According to r2SCAN+rVV10, ZrNBr [Pmmn, no. 59] has a magnetic moment per atom of 0.00 μB/atom.
At the r2SCAN+rVV10 level, Li2CdZnSb2 [P-4m2, no. 115] shows a mass density of 5.47 g/cm^3, a decomposition energy (negative if stable) of 43 meV/atom and a cohesive energy (E_coh) of 2.38 eV atom⁻¹.
According to r²SCAN, BaCaZr2O6 [P42mc, no. 105] has a magnetic moment per atom of 0.00 μB/atom.
According to HSE06, changed by as much as spin-orbit coupling changes PBE's, NaAgAs2S4 [P1, no. 1] (gap: HSE06, wavelength: 589, thickness: 500) has a calculated band gap in the presence of spin-orbit coupling of 1.85 eV.